Simulation summary

With PBE0-D3(BJ)/SMD//B3LYP-D4, we obtain for Si–Si bond breaking by H$_3$PO$_4$ attack on Si(OH)$_3$-SiH$_3$ in water (cluster model for Si) (associative pathway, 3 additional explicit waters, etchant concentration 1 mol/L) (remark: this method missed its lab check; in ωB97M-V/SMD it lies below a neighboring minimum, so is no barrier from that side; the vibrations don't confirm a saddle) a ΔG‡(TS1) vs. separated reactants (Si–O formation, 25 °C) of 51.1 kJ/mol.